ordered Zr<sub>0.5</sub>Ti<sub>0.5</sub>PdSi<sub>2</sub> (Pm)
functional: PET-OMAD-S (machine-learned potential)
remark: without LO-TO splitting
highest optical phonon frequency at Γ: 437 cm⁻¹

YAlO<sub>3</sub> (R-3c)
functional: DFT (PBE)
remark: without LO-TO splitting
highest optical phonon frequency at Γ: 737 cm⁻¹

Ba2TiPbO6 (Fm-3m)
functional: DFT (PBEsol)
remark: without LO-TO splitting
highest optical phonon frequency at Γ: 721 cm⁻¹

ordered InP<sub>0.5</sub>As<sub>0.5</sub> (P-4m2), +4.5% [001] uniaxial strain
functional: DFT-LDA
remark: without LO-TO splitting
highest optical phonon frequency at Γ: 299 cm⁻¹

ordered Ge<sub>0.125</sub>Si<sub>0.875</sub> (P-43m)
functional: PET-MAD-S 1.6 (machine-learned potential)
remark: without LO-TO splitting
highest optical phonon frequency at Γ: 499 cm⁻¹

ordered Sn<sub>0.125</sub>Si<sub>0.875</sub>C (Pm)
functional: PET-OMAD-S (machine-learned potential)
remark: without LO-TO splitting
highest optical phonon frequency at Γ: 900 cm⁻¹

ZrWSe<sub>4</sub> (Pc)
functional: PET-MAD-S 1.6 (machine-learned potential)
remark: without LO-TO splitting
highest optical phonon frequency at Γ: 269 cm⁻¹

YNbO<sub>4</sub> (P-4m2)
functional: SevenNet-l3i5 (machine-learned potential)
remark: without LO-TO splitting
highest optical phonon frequency at Γ: 635 cm⁻¹
observed: YNbO4 (M fergusonite (monoclinic), C2/c): highest zone-centre phonon = 832 cm⁻¹ (Raman-active modes only, Raman spectroscopy)